Relaxed structures from a DFT study of an N vacancy near the interface of pseudomorphic Al0.25Ga0.75N on GaN(0001)

They can include metastable forms and reference structures, such as a clean host or a free molecule. Learned potentials proposed many of the starting structures, and made any amorphous part.

A reaction's end (Al20Ga140H2N159, charge +1), relaxed in r2SCAN:
321
Lattice="12.7344 0 0 0 11.0283 0 0 0 25.7721" pbc="T T T"
N 0.002 1.839 0.717
N 3.192 1.838 0.658
N 6.369 1.842 0.712
N 9.547 1.837 0.658
N 1.591 4.595 0.717
N 4.78 4.597 0.708
N 7.952 4.598 0.706
N 11.143 4.596 0.718
N 0.003 7.358 0.657
N 3.188 7.356 0.708
N 6.367 7.354 0.668
N 9.544 7.359 0.704
N 1.597 10.103 0.704
N 4.776 10.109 0.712
N 7.96 10.111 0.712
N 11.14 10.104 0.705
Ga 1.611 0.914 1.308
Ga 4.776 0.921 1.331
Ga 7.962 0.922 1.332
Ga 11.128 0.916 1.311
Ga 0.001 3.677 1.335
Ga 3.194 3.667 1.316
Ga 6.366 3.677 1.343
Ga 9.539 3.667 1.312
Ga 1.589 6.447 1.315
Ga 4.782 6.437 1.333
Ga 7.952 6.438 1.33
Ga 11.145 6.452 1.308
Ga 0.002 9.188 1.326
Ga 3.188 9.19 1.342
Ga 6.368 9.185 1.333
Ga 9.547 9.193 1.341
N 1.618 0.905 3.264
N 4.78 0.92 3.292
N 7.963 0.924 3.294
N 11.127 0.909 3.27
N 3.198 3.668 3.278
N 6.365 3.676 3.3
N 9.531 3.67 3.271
N 12.733 3.677 3.325
N 4.777 6.433 3.294
N 7.956 6.436 3.292
N 1.592 6.45 3.277
N 11.14 6.464 3.264
N 0.003 9.193 3.289
N 3.19 9.188 3.298
N 6.369 9.189 3.294
N 9.547 9.195 3.298
Ga 0.009 1.78 3.838
Ga 11.095 4.633 3.838
Ga 3.193 1.835 3.923
Ga 6.37 1.838 3.928
Ga 9.551 1.84 3.926
Ga 1.633 4.619 3.859
Ga 4.78 4.597 3.929
Ga 7.95 4.599 3.924
Ga 0 7.36 3.921
Ga 3.19 7.355 3.929
Ga 6.366 7.355 3.931
Ga 9.542 7.362 3.923
Ga 1.6 10.102 3.922
Ga 4.78 10.11 3.928
Ga 7.957 10.114 3.928
Ga 11.14 10.104 3.921
N 0.023 1.789 5.804
N 11.109 4.64 5.804
N 3.189 1.838 5.882
N 6.373 1.84 5.888
N 9.567 1.849 5.89
N 1.609 4.604 5.855
N 4.766 4.593 5.89
N 7.953 4.601 5.887
N 3.176 7.344 5.889
N 0.001 7.354 5.881
N 6.363 7.354 5.889
N 9.548 7.359 5.885
N 1.597 10.106 5.883
N 4.776 10.108 5.887
N 7.961 10.116 5.888
N 11.147 10.108 5.884
Ga 12.722 3.671 6.023
Ga 1.609 0.912 6.51
Ga 4.784 0.916 6.522
Ga 7.965 0.925 6.524
Ga 11.155 0.907 6.516
Ga 3.184 3.666 6.534
Ga 6.361 3.677 6.527
Ga 9.54 3.695 6.515
Ga 1.584 6.437 6.533
Ga 4.773 6.432 6.525
Ga 7.954 6.441 6.524
Ga 11.141 6.45 6.509
Ga 0.006 9.191 6.521
Ga 3.188 9.184 6.524
Ga 6.369 9.194 6.524
Ga 9.549 9.196 6.522
H 11.435 2.932 7.397
H 11.976 3.243 7.854
N 1.599 0.924 8.472
N 4.779 0.917 8.478
N 7.978 0.932 8.48
N 11.186 0.936 8.493
N 3.139 3.676 8.483
N 6.359 3.68 8.484
N 9.576 3.707 8.493
N 1.568 6.389 8.483
N 4.77 6.43 8.478
N 7.958 6.439 8.479
N 11.147 6.435 8.472
N 0.004 9.188 8.477
N 3.18 9.176 8.482
N 6.371 9.194 8.479
N 9.56 9.2 8.481
Ga 3.196 1.841 9.122
Ga 6.372 1.838 9.121
Ga 9.566 1.848 9.127
Ga 1.466 4.518 9.135
Ga 4.748 4.597 9.122
Ga 7.947 4.606 9.128
Ga 3.17 7.324 9.122
Ga 0.008 7.353 9.124
Ga 6.36 7.355 9.119
Ga 9.539 7.364 9.123
Ga 1.597 10.096 9.123
Ga 4.776 10.104 9.12
Ga 7.959 10.118 9.121
Ga 11.154 10.108 9.13
Ga 0.053 1.787 9.22
Ga 11.109 4.668 9.222
N 0.004 1.829 11.132
N 3.184 1.836 11.07
N 6.368 1.836 11.073
N 9.555 1.841 11.074
N 1.586 4.592 11.097
N 4.766 4.594 11.073
N 7.958 4.597 11.078
N 11.134 4.604 11.132
N 3.177 7.345 11.073
N 6.364 7.351 11.068
N 9.551 7.35 11.074
N 12.732 7.354 11.072
N 1.59 10.112 11.074
N 4.776 10.109 11.072
N 7.957 10.112 11.073
N 11.146 10.111 11.08
Ga 1.615 0.909 11.747
Ga 4.777 0.918 11.719
Ga 7.958 0.92 11.72
Ga 11.128 0.912 11.743
Ga 0.006 3.681 11.746
Ga 3.181 3.673 11.723
Ga 6.36 3.676 11.707
Ga 9.532 3.668 11.742
Ga 1.588 6.432 11.724
Ga 4.773 6.432 11.718
Ga 7.953 6.436 11.722
Ga 11.143 6.459 11.748
Ga 0.002 9.19 11.726
Ga 3.185 9.185 11.706
Ga 6.366 9.188 11.717
Ga 9.547 9.192 11.71
N 6.364 3.676 13.65
N 3.183 9.189 13.649
N 1.626 0.934 13.69
N 4.744 0.937 13.674
N 7.99 0.938 13.674
N 11.108 0.935 13.689
N 3.182 3.639 13.678
N 9.546 3.639 13.688
N 12.73 3.675 13.677
N 1.558 6.451 13.679
N 4.805 6.451 13.673
N 7.927 6.452 13.676
N 11.171 6.456 13.691
N 0 9.155 13.679
N 6.366 9.155 13.672
N 9.549 9.191 13.652
Ga -0.001 1.835 14.309
Al 3.187 1.839 14.29
Ga 6.366 1.839 14.296
Al 9.546 1.837 14.294
Ga 1.593 4.596 14.305
Ga 4.774 4.595 14.297
Ga 7.952 4.597 14.301
Ga 11.138 4.597 14.309
Al 0.002 7.354 14.293
Ga 3.183 7.352 14.297
Al 6.365 7.353 14.282
Ga 9.545 7.356 14.304
Ga 1.594 10.104 14.304
Ga 4.774 10.108 14.295
Ga 7.957 10.11 14.296
Ga 11.14 10.105 14.304
N 3.184 1.839 16.178
N 9.549 1.838 16.181
N 6.367 1.874 16.248
N 4.805 4.578 16.249
N 0 7.353 16.18
N 3.183 7.388 16.249
N 6.366 7.353 16.172
N 4.743 10.091 16.247
N 7.989 10.092 16.248
N 0 1.872 16.257
N 1.561 4.578 16.255
N 7.926 4.578 16.252
N 11.171 4.579 16.257
N 9.548 7.389 16.253
N 1.623 10.09 16.253
N 11.111 10.09 16.253
Ga 1.599 0.922 16.86
Ga 4.77 0.922 16.857
Ga 7.963 0.922 16.858
Ga 11.135 0.922 16.861
Al -0.001 3.677 16.856
Ga 3.184 3.669 16.859
Al 6.365 3.676 16.852
Ga 9.548 3.67 16.86
Ga 1.586 6.437 16.86
Ga 4.781 6.437 16.855
Ga 7.95 6.438 16.858
Ga 11.147 6.439 16.86
Ga 0 9.183 16.861
Al 3.184 9.19 16.853
Ga 6.366 9.183 16.854
Al 9.548 9.191 16.854
N -0.001 3.677 18.744
N 6.366 3.676 18.741
N 3.184 9.19 18.741
N 9.549 9.191 18.742
N 1.625 0.939 18.813
N 4.742 0.938 18.81
N 7.991 0.939 18.811
N 11.109 0.939 18.814
N 3.183 3.638 18.812
N 9.549 3.639 18.813
N 1.559 6.453 18.813
N 4.808 6.453 18.809
N 7.925 6.453 18.811
N 11.175 6.453 18.813
N -0.001 9.153 18.814
N 6.366 9.152 18.808
Ga 0 1.845 19.416
Al 3.184 1.838 19.415
Ga 6.366 1.845 19.414
Al 9.55 1.838 19.415
Ga 1.586 4.592 19.416
Ga 4.781 4.593 19.415
Ga 7.952 4.592 19.415
Ga 11.147 4.592 19.416
Al 0 7.352 19.415
Ga 3.184 7.359 19.415
Al 6.366 7.353 19.412
Ga 9.55 7.36 19.415
Ga 1.598 10.106 19.415
Ga 4.77 10.106 19.414
Ga 7.963 10.106 19.414
Ga 11.136 10.106 19.416
N 3.184 1.839 21.303
N 9.55 1.839 21.303
N 0 7.352 21.303
N 6.367 7.354 21.3
N 0 1.877 21.374
N 6.367 1.877 21.37
N 1.559 4.576 21.373
N 4.808 4.577 21.371
N 7.925 4.577 21.372
N 11.175 4.577 21.374
N 3.184 7.391 21.371
N 9.55 7.391 21.372
N 1.625 10.091 21.372
N 4.743 10.091 21.37
N 7.991 10.091 21.37
N 11.109 10.091 21.372
Ga 1.599 0.923 21.972
Ga 4.77 0.922 21.971
Ga 7.964 0.923 21.971
Ga 11.136 0.923 21.972
Al 0 3.677 21.975
Ga 3.184 3.67 21.972
Al 6.367 3.676 21.972
Ga 9.55 3.67 21.972
Ga 1.586 6.437 21.972
Ga 4.782 6.438 21.971
Ga 7.951 6.438 21.971
Ga 11.148 6.438 21.972
Ga 0 9.184 21.969
Al 3.185 9.191 21.972
Ga 6.367 9.183 21.973
Al 9.549 9.191 21.972
N 1.627 0.94 23.931
N 4.743 0.939 23.928
N 7.992 0.939 23.928
N 11.108 0.94 23.931
N 3.184 3.638 23.931
N 9.55 3.638 23.931
N 0 3.677 23.87
N 6.367 3.676 23.865
N 1.559 6.453 23.931
N 4.812 6.455 23.928
N 7.922 6.455 23.928
N 11.176 6.454 23.931
N 0 9.151 23.925
N 3.186 9.191 23.865
N 6.367 9.151 23.93
N 9.549 9.192 23.864
Ga 0.001 1.843 24.526
Al 3.188 1.838 24.531
Ga 6.368 1.843 24.527
Al 9.548 1.838 24.53
Ga 1.589 4.594 24.527
Ga 4.781 4.596 24.525
Ga 7.952 4.596 24.523
Ga 11.145 4.594 24.526
Al 0.001 7.355 24.53
Ga 3.187 7.358 24.524
Al 6.367 7.354 24.538
Ga 9.546 7.359 24.522
Ga 1.597 10.104 24.521
Ga 4.773 10.108 24.528
Ga 7.961 10.109 24.528
Ga 11.139 10.105 24.522

A reaction's end (Al20Ga140H2N159, charge +1), relaxed in r2SCAN:
321
Lattice="12.7344 0 0 0 11.0283 0 0 0 25.7721" pbc="T T T"
N 3.175 1.843 0.671
N 6.357 1.845 0.712
N 9.542 1.839 0.662
N 12.726 1.846 0.716
N 1.58 4.6 0.716
N 4.764 4.6 0.713
N 7.941 4.602 0.704
N 11.132 4.602 0.713
N 3.174 7.36 0.714
N 6.355 7.359 0.666
N 9.537 7.366 0.705
N 12.729 7.362 0.664
N 1.586 10.115 0.717
N 4.764 10.113 0.714
N 7.95 10.115 0.711
N 11.133 10.115 0.713
Ga 1.589 0.928 1.334
Ga 4.762 0.926 1.333
Ga 7.953 0.927 1.33
Ga 11.128 0.928 1.33
Ga 3.173 3.675 1.333
Ga 6.354 3.681 1.34
Ga 9.53 3.672 1.312
Ga 12.723 3.683 1.338
Ga 1.577 6.443 1.331
Ga 4.77 6.442 1.333
Ga 7.942 6.444 1.325
Ga 11.136 6.454 1.313
Ga 3.175 9.195 1.347
Ga 6.358 9.19 1.332
Ga 9.541 9.2 1.341
Ga 12.726 9.192 1.333
N 1.582 0.928 3.3
N 4.762 0.925 3.294
N 7.949 0.928 3.29
N 11.132 0.93 3.296
N 3.167 3.679 3.298
N 6.346 3.681 3.295
N 9.516 3.674 3.267
N 12.712 3.689 3.304
N 1.577 6.44 3.296
N 4.763 6.441 3.294
N 7.942 6.445 3.285
N 11.128 6.466 3.268
N 3.172 9.194 3.304
N 6.356 9.195 3.292
N 9.54 9.208 3.298
N 12.724 9.198 3.296
Ga 11.091 4.626 3.85
Ga 3.176 1.842 3.931
Ga 6.356 1.843 3.923
Ga 9.538 1.845 3.921
Ga 12.723 1.843 3.913
Ga 1.581 4.604 3.912
Ga 4.76 4.603 3.923
Ga 7.935 4.606 3.911
Ga 3.171 7.356 3.929
Ga 6.353 7.36 3.926
Ga 9.531 7.37 3.912
Ga 12.722 7.362 3.923
Ga 1.582 10.114 3.927
Ga 4.766 10.114 3.926
Ga 7.945 10.12 3.923
Ga 11.134 10.119 3.928
N 11.051 4.651 5.788
N 3.179 1.839 5.892
N 6.36 1.843 5.883
N 9.549 1.847 5.885
N 12.728 1.869 5.908
N 1.56 4.589 5.904
N 4.752 4.599 5.883
N 7.926 4.61 5.87
N 3.163 7.345 5.894
N 6.349 7.36 5.884
N 9.525 7.381 5.872
N 12.726 7.356 5.887
N 1.583 10.117 5.887
N 4.765 10.109 5.886
N 7.947 10.123 5.882
N 11.142 10.129 5.894
Ga 12.632 3.737 6.337
Ga 1.594 0.923 6.522
Ga 4.776 0.916 6.52
Ga 7.953 0.928 6.518
Ga 11.141 0.937 6.527
Ga 3.175 3.671 6.52
Ga 6.348 3.68 6.511
Ga 9.509 3.69 6.485
Ga 1.575 6.428 6.527
Ga 4.765 6.434 6.52
Ga 7.942 6.446 6.51
Ga 11.111 6.467 6.486
Ga 3.177 9.188 6.517
Ga 6.361 9.196 6.518
Ga 9.539 9.213 6.513
Ga 12.73 9.197 6.521
H 12.14 4.042 7.964
N 9.508 3.676 8.449
N 1.649 0.859 8.477
N 4.799 0.901 8.477
N 7.981 0.925 8.475
N 11.199 0.967 8.492
N 3.25 3.651 8.475
N 6.378 3.666 8.47
N 1.57 6.361 8.494
N 4.779 6.421 8.478
N 7.956 6.442 8.469
N 11.114 6.485 8.45
N 0.01 9.177 8.481
N 3.197 9.152 8.477
N 6.377 9.19 8.475
N 9.558 9.223 8.474
Ga 3.222 1.813 9.126
Ga 6.385 1.83 9.116
Ga 9.565 1.846 9.119
H 0.703 3.262 9.051
Ga 4.819 4.591 9.124
Ga 7.937 4.607 9.113
Ga 11.003 4.683 9.067
Ga 3.192 7.325 9.124
Ga 12.73 7.338 9.121
Ga 6.366 7.357 9.114
Ga 9.526 7.391 9.112
Ga 1.619 10.057 9.126
Ga 4.786 10.094 9.118
Ga 7.959 10.121 9.118
Ga 11.158 10.111 9.121
Ga 0.1 1.684 9.226
Ga 1.765 4.583 9.225
N 11.18 4.576 10.998
N 0.017 1.795 11.136
N 3.198 1.829 11.075
N 6.382 1.83 11.07
N 9.567 1.831 11.064
N 1.635 4.6 11.134
N 4.794 4.588 11.077
N 7.98 4.593 11.065
N 0.013 7.343 11.066
N 3.194 7.338 11.074
N 6.376 7.346 11.065
N 9.562 7.342 11.064
N 1.605 10.094 11.078
N 4.788 10.102 11.072
N 7.967 10.106 11.071
N 11.155 10.103 11.071
Ga 4.794 0.908 11.72
Ga 7.971 0.914 11.717
Ga 11.137 0.9 11.742
Ga 0.026 3.659 11.704
Ga 6.389 3.668 11.71
Ga 9.569 3.665 11.701
Ga 1.604 6.445 11.743
Ga 4.791 6.426 11.722
Ga 7.966 6.43 11.714
Ga 11.158 6.427 11.702
Ga 0.009 9.182 11.721
Ga 3.201 9.178 11.712
Ga 6.379 9.182 11.717
Ga 9.559 9.183 11.706
Ga 1.631 0.892 11.753
Ga 3.226 3.654 11.753
N 0.009 3.67 13.642
N 6.382 3.67 13.65
N 9.561 9.183 13.646
N 1.64 0.926 13.694
N 4.757 0.93 13.675
N 8.002 0.933 13.671
N 11.118 0.928 13.686
N 3.201 3.63 13.694
N 9.569 3.638 13.655
N 1.571 6.449 13.687
N 4.817 6.445 13.675
N 7.938 6.446 13.668
N 11.184 6.438 13.655
N 0.008 9.147 13.674
N 6.378 9.149 13.672
N 3.195 9.182 13.653
Ga 0.01 1.831 14.298
Al 3.201 1.828 14.298
Ga 6.38 1.832 14.297
Al 9.559 1.835 14.282
Ga 1.603 4.589 14.298
Ga 4.794 4.591 14.304
Ga 7.973 4.591 14.29
Ga 11.155 4.588 14.295
Al 0.006 7.346 14.284
Ga 3.197 7.347 14.304
Al 6.378 7.348 14.281
Ga 9.56 7.345 14.289
Ga 1.603 10.095 14.305
Ga 4.787 10.102 14.298
Ga 7.969 10.104 14.294
Ga 11.15 10.099 14.302
N 3.193 1.832 16.183
N 9.557 1.838 16.17
N 0.007 1.871 16.247
N 6.375 1.87 16.247
N 1.567 4.572 16.247
N 7.937 4.573 16.242
N 11.181 4.573 16.244
N 0.003 7.347 16.172
N 6.375 7.348 16.171
N 9.559 7.383 16.241
N 4.751 10.087 16.249
N 7.997 10.088 16.245
N 11.118 10.087 16.25
N 4.816 4.574 16.252
N 3.191 7.384 16.252
N 1.629 10.084 16.253
Al 9.556 9.186 16.85
Ga 1.604 0.918 16.859
Ga 4.779 0.917 16.86
Ga 7.972 0.919 16.855
Ga 11.142 0.92 16.855
Al 0.006 3.672 16.852
Ga 3.191 3.666 16.858
Al 6.376 3.672 16.851
Ga 9.557 3.666 16.856
Ga 1.591 6.433 16.856
Ga 4.79 6.434 16.859
Ga 7.96 6.433 16.853
Ga 11.154 6.433 16.857
Ga 0.005 9.178 16.859
Al 3.191 9.186 16.855
Ga 6.374 9.179 16.855
N 0.002 3.675 18.74
N 6.371 3.675 18.739
N 3.187 9.189 18.743
N 9.553 9.188 18.738
N 1.627 0.936 18.811
N 4.746 0.936 18.812
N 7.995 0.937 18.808
N 11.112 0.937 18.808
N 3.186 3.637 18.811
N 9.554 3.637 18.808
N 1.561 6.45 18.809
N 4.811 6.451 18.81
N 7.929 6.451 18.806
N 11.178 6.45 18.808
N 0.002 9.15 18.811
N 6.37 9.151 18.808
Ga 0.002 1.843 19.416
Al 3.186 1.837 19.415
Ga 6.37 1.843 19.416
Al 9.553 1.837 19.413
Ga 1.588 4.59 19.416
Ga 4.784 4.59 19.415
Ga 7.956 4.591 19.415
Ga 11.151 4.59 19.416
Al 0.002 7.351 19.415
Ga 3.186 7.357 19.416
Al 6.37 7.351 19.413
Ga 9.553 7.357 19.415
Ga 1.6 10.104 19.417
Ga 4.773 10.104 19.417
Ga 7.967 10.104 19.414
Ga 11.138 10.105 19.414
N 3.182 1.839 21.302
N 9.55 1.839 21.301
N -0.001 7.353 21.302
N 6.365 7.354 21.3
N -0.001 1.877 21.372
N 6.366 1.877 21.371
N 1.557 4.577 21.372
N 4.806 4.577 21.371
N 7.924 4.577 21.37
N 11.174 4.577 21.372
N 3.182 7.391 21.372
N 9.549 7.392 21.37
N 1.623 10.092 21.372
N 4.741 10.091 21.372
N 7.99 10.091 21.369
N 11.108 10.092 21.37
Ga 1.597 0.924 21.975
Ga 4.767 0.924 21.975
Ga 7.963 0.924 21.972
Ga 11.135 0.924 21.973
Ga 3.182 3.67 21.975
Al 6.364 3.677 21.974
Ga 9.548 3.67 21.973
Al 12.732 3.677 21.976
Ga 1.584 6.438 21.974
Ga 4.78 6.438 21.974
Ga 7.95 6.439 21.971
Ga 11.147 6.439 21.973
Al 3.181 9.191 21.976
Ga 6.365 9.184 21.974
Al 9.549 9.193 21.973
Ga 12.732 9.185 21.973
N 1.621 0.943 23.933
N 4.734 0.942 23.932
N 7.987 0.942 23.929
N 11.103 0.943 23.93
N 3.177 3.639 23.932
N 9.544 3.639 23.93
N 6.359 3.679 23.866
N 12.728 3.68 23.869
N 1.552 6.456 23.931
N 4.804 6.457 23.931
N 7.917 6.458 23.927
N 11.172 6.458 23.931
N 3.178 9.194 23.869
N 6.361 9.154 23.93
N 9.545 9.196 23.865
N 12.729 9.155 23.93
Al 3.178 1.842 24.541
Ga 6.361 1.846 24.529
Al 9.544 1.84 24.534
Ga 12.729 1.845 24.53
Ga 1.582 4.597 24.53
Ga 4.772 4.597 24.529
Ga 7.946 4.598 24.523
Ga 11.139 4.597 24.527
Ga 3.178 7.36 24.53
Al 6.36 7.357 24.538
Ga 9.542 7.363 24.524
Al 12.73 7.358 24.536
Ga 1.59 10.111 24.532
Ga 4.766 10.111 24.531
Ga 7.956 10.111 24.528
Ga 11.133 10.111 24.529

A reaction's end (Al20Ga140H2N159, charge +1), relaxed in r2SCAN:
321
Lattice="12.7344 0 0 0 11.0283 0 0 0 25.7721" pbc="T T T"
N -0.001 1.837 0.718
N 3.187 1.831 0.658
N 6.366 1.839 0.71
N 9.545 1.831 0.658
N 1.591 4.593 0.718
N 4.781 4.596 0.703
N 7.951 4.596 0.704
N 11.142 4.593 0.717
N 3.188 7.355 0.706
N 6.366 7.351 0.666
N 9.545 7.355 0.706
N 12.733 7.356 0.658
N 1.593 10.102 0.708
N 4.774 10.106 0.712
N 7.959 10.106 0.711
N 11.139 10.102 0.709
Ga 1.604 0.914 1.316
Ga 4.773 0.918 1.33
Ga 7.959 0.918 1.33
Ga 11.128 0.914 1.316
Ga -0.001 3.674 1.335
Ga 3.196 3.662 1.308
Ga 6.366 3.674 1.34
Ga 9.536 3.662 1.308
Ga 1.588 6.447 1.312
Ga 4.781 6.435 1.329
Ga 7.951 6.435 1.329
Ga 11.144 6.447 1.312
Ga 3.185 9.189 1.343
Ga 6.366 9.182 1.333
Ga 9.547 9.189 1.343
Ga 12.733 9.185 1.332
N 1.604 0.908 3.278
N 4.775 0.915 3.291
N 7.957 0.915 3.291
N 11.127 0.908 3.278
N -0.001 3.675 3.325
N 3.207 3.66 3.264
N 6.366 3.672 3.296
N 9.525 3.66 3.264
N 4.776 6.431 3.291
N 7.956 6.431 3.291
N 1.593 6.453 3.272
N 11.139 6.453 3.272
N 3.185 9.191 3.3
N 6.366 9.185 3.293
N 9.546 9.191 3.3
N 12.733 9.187 3.295
Ga 1.645 4.617 3.838
Ga 11.088 4.617 3.838
Ga -0.001 1.789 3.859
Ga 3.189 1.832 3.923
Ga 6.366 1.834 3.925
Ga 9.543 1.832 3.923
Ga 4.782 4.594 3.923
Ga 7.95 4.594 3.923
Ga 3.19 7.357 3.924
Ga 6.366 7.351 3.93
Ga 9.542 7.357 3.924
Ga 12.733 7.351 3.926
Ga 1.593 10.101 3.929
Ga 4.778 10.107 3.928
Ga 7.954 10.107 3.928
Ga 11.138 10.101 3.929
N 1.643 4.601 5.804
N 11.089 4.601 5.804
N -0.001 1.816 5.855
N 3.182 1.833 5.882
N 6.366 1.835 5.885
N 9.55 1.833 5.882
N 4.776 4.594 5.885
N 7.956 4.594 5.885
N 12.733 7.338 5.891
N 3.185 7.353 5.887
N 6.366 7.35 5.887
N 9.547 7.353 5.887
N 1.587 10.113 5.89
N 4.774 10.106 5.887
N 7.959 10.106 5.887
N 11.145 10.113 5.89
Ga -0.001 3.687 6.025
Ga 1.598 0.92 6.533
Ga 4.778 0.913 6.522
Ga 7.954 0.913 6.522
Ga 11.134 0.919 6.533
Ga 3.194 3.666 6.51
Ga 6.366 3.672 6.52
Ga 9.538 3.666 6.51
Ga 1.608 6.431 6.516
Ga 4.778 6.432 6.523
Ga 7.954 6.432 6.523
Ga 11.124 6.431 6.516
Ga 3.182 9.193 6.527
Ga 6.366 9.188 6.524
Ga 9.55 9.193 6.527
Ga 12.733 9.187 6.526
H -0.001 5.173 7.394
H -0.001 4.55 7.853
N 4.771 0.917 8.477
N 7.96 0.917 8.477
N 1.564 0.953 8.484
N 11.168 0.953 8.484
N 3.177 3.668 8.472
N 6.366 3.672 8.479
N 9.555 3.668 8.472
N 1.597 6.393 8.494
N 4.772 6.433 8.479
N 7.96 6.433 8.479
N 11.135 6.393 8.494
N 3.168 9.194 8.484
N 6.366 9.189 8.479
N 9.563 9.194 8.484
N 12.733 9.177 8.48
Ga 3.181 1.826 9.122
Ga 6.366 1.831 9.121
Ga 9.551 1.826 9.122
Ga -0.001 1.98 9.135
Ga 4.783 4.6 9.123
Ga 7.95 4.6 9.123
Ga 12.733 7.34 9.128
Ga 3.186 7.355 9.129
Ga 6.366 7.354 9.12
Ga 9.546 7.355 9.129
Ga 1.573 10.127 9.123
Ga 4.774 10.107 9.12
Ga 7.958 10.107 9.12
Ga 11.159 10.127 9.123
Ga 1.662 4.582 9.221
Ga 11.071 4.582 9.221
N -0.001 1.844 11.097
N 3.184 1.839 11.071
N 6.366 1.835 11.073
N 9.549 1.839 11.071
N 1.6 4.598 11.132
N 4.77 4.596 11.074
N 7.962 4.595 11.074
N 11.132 4.598 11.132
N 3.182 7.351 11.079
N 6.366 7.35 11.069
N 9.55 7.351 11.079
N 12.733 7.351 11.075
N 1.587 10.116 11.074
N 4.777 10.11 11.072
N 7.956 10.11 11.072
N 11.145 10.116 11.074
Ga 1.592 0.922 11.723
Ga 4.775 0.917 11.719
Ga 7.957 0.917 11.719
Ga 11.14 0.922 11.723
Ga -0.001 3.668 11.746
Ga 3.202 3.661 11.746
Ga 6.366 3.674 11.708
Ga 9.53 3.661 11.746
Ga 4.777 6.435 11.722
Ga 7.955 6.435 11.722
Ga 1.591 6.452 11.743
Ga 11.142 6.452 11.743
Ga 3.182 9.196 11.708
Ga 6.366 9.188 11.718
Ga 9.55 9.195 11.708
Ga 12.733 9.195 11.721
N 1.623 0.938 13.679
N 4.743 0.937 13.674
N 7.989 0.937 13.674
N 11.11 0.938 13.679
N 3.186 3.639 13.69
N 9.546 3.639 13.69
N -0.001 3.679 13.677
N 6.366 3.677 13.651
N 1.56 6.455 13.688
N 4.805 6.451 13.676
N 7.927 6.451 13.676
N 11.173 6.455 13.688
N 3.182 9.191 13.651
N 6.366 9.154 13.673
N 9.549 9.191 13.651
N 12.733 9.155 13.676
Ga -0.001 1.835 14.305
Al 3.184 1.834 14.291
Ga 6.366 1.838 14.297
Al 9.548 1.834 14.291
Ga 1.594 4.597 14.309
Ga 4.778 4.597 14.303
Ga 7.953 4.597 14.303
Ga 11.139 4.597 14.309
Ga 3.186 7.356 14.302
Al 6.366 7.353 14.283
Ga 9.547 7.356 14.302
Al 12.733 7.357 14.294
Ga 1.591 10.11 14.298
Ga 4.775 10.109 14.296
Ga 7.957 10.109 14.296
Ga 11.14 10.11 14.298
N 3.183 1.837 16.179
N 9.55 1.837 16.179
N 6.366 1.874 16.249
N 6.366 7.352 16.173
N 12.733 7.353 16.181
N 4.743 10.091 16.248
N 7.989 10.092 16.248
N -0.001 1.873 16.255
N 1.561 4.578 16.257
N 4.806 4.578 16.252
N 7.926 4.577 16.253
N 11.171 4.579 16.257
N 3.184 7.389 16.251
N 9.549 7.389 16.252
N 1.622 10.091 16.25
N 11.11 10.091 16.25
Ga 1.597 0.922 16.86
Ga 4.769 0.922 16.857
Ga 7.963 0.922 16.857
Ga 11.135 0.922 16.86
Al -0.001 3.676 16.856
Ga 3.183 3.668 16.86
Al 6.366 3.675 16.854
Ga 9.548 3.668 16.86
Ga 1.585 6.438 16.861
Ga 4.782 6.438 16.858
Ga 7.95 6.438 16.858
Ga 11.146 6.438 16.861
Al 3.183 9.191 16.852
Ga 6.366 9.183 16.855
Al 9.549 9.191 16.852
Ga 12.733 9.185 16.859
N -0.001 3.676 18.744
N 6.366 3.675 18.742
N 3.182 9.19 18.741
N 9.549 9.19 18.741
N 1.624 0.938 18.813
N 4.741 0.937 18.81
N 7.991 0.937 18.81
N 11.108 0.938 18.813
N 3.182 3.637 18.813
N 9.549 3.637 18.813
N 1.558 6.452 18.813
N 4.807 6.452 18.811
N 7.925 6.452 18.811
N 11.174 6.453 18.813
N 6.366 9.152 18.808
N 12.733 9.152 18.812
Ga -0.001 1.844 19.416
Al 3.183 1.837 19.415
Ga 6.366 1.844 19.414
Al 9.549 1.837 19.415
Ga 1.585 4.591 19.416
Ga 4.78 4.592 19.415
Ga 7.952 4.592 19.415
Ga 11.147 4.591 19.416
Ga 3.183 7.359 19.415
Al 6.366 7.353 19.413
Ga 9.549 7.359 19.415
Al 12.733 7.352 19.415
Ga 1.597 10.106 19.415
Ga 4.769 10.105 19.414
Ga 7.963 10.105 19.414
Ga 11.135 10.106 19.415
N 3.183 1.837 21.303
N 9.55 1.837 21.303
N 6.366 7.352 21.3
N 12.733 7.351 21.303
N -0.001 1.875 21.373
N 6.366 1.875 21.37
N 1.558 4.575 21.374
N 4.807 4.575 21.372
N 7.925 4.575 21.372
N 11.175 4.575 21.374
N 3.183 7.39 21.372
N 9.55 7.39 21.372
N 1.624 10.09 21.372
N 4.742 10.088 21.37
N 7.99 10.089 21.37
N 11.108 10.09 21.372
Ga 1.597 0.922 21.972
Ga 4.769 0.921 21.971
Ga 7.963 0.921 21.971
Ga 11.135 0.922 21.972
Al -0.001 3.675 21.975
Ga 3.183 3.668 21.972
Al 6.366 3.674 21.971
Ga 9.549 3.668 21.972
Ga 1.585 6.436 21.972
Ga 4.782 6.437 21.97
Ga 7.95 6.437 21.97
Ga 11.147 6.436 21.972
Al 3.183 9.19 21.972
Ga 6.366 9.182 21.972
Al 9.549 9.19 21.972
Ga 12.733 9.183 21.97
N 1.625 0.937 23.931
N 4.741 0.936 23.928
N 7.991 0.936 23.928
N 11.107 0.937 23.931
N 3.182 3.635 23.931
N 9.549 3.635 23.931
N -0.001 3.675 23.871
N 6.366 3.673 23.863
N 1.557 6.451 23.931
N 4.811 6.454 23.927
N 7.921 6.453 23.927
N 11.175 6.452 23.931
N 6.366 9.149 23.93
N 12.733 9.15 23.927
N 3.183 9.19 23.865
N 9.548 9.19 23.865
Ga -0.001 1.84 24.527
Al 3.185 1.834 24.531
Ga 6.366 1.841 24.526
Al 9.547 1.834 24.531
Ga 1.588 4.592 24.527
Ga 4.781 4.594 24.521
Ga 7.951 4.594 24.521
Ga 11.144 4.592 24.527
Ga 3.186 7.357 24.523
Al 6.366 7.352 24.537
Ga 9.546 7.357 24.523
Al 12.733 7.353 24.531
Ga 1.595 10.103 24.524
Ga 4.772 10.106 24.528
Ga 7.96 10.106 24.528
Ga 11.137 10.103 24.524
